{"formula": "SSc5Se3Si", "sg": "Cm, #8", "xc": "MS1", "remark": "doubtful: it includes the strain energy of another functional's geometry", "formation energy per atom [eV per atom]": -1.55}
{"formula": "HfTe8Ti2Zr", "sg": "C2/m, #12", "xc": "r2SCAN+D3(BJ)", "formation energy per atom [eV per atom]": -0.91}
{"formula": "Al4InAs2Sb3", "sg": "Cm", "xc": "vdW-DF2", "remark": "doubtful: it includes the strain energy of another functional's geometry", "formation energy per atom [eV per atom]": -0.35}
{"formula": "Hf3ZrO8", "sg": "Pm", "xc": "r²SCAN", "formation energy per atom [eV per atom]": -3.78}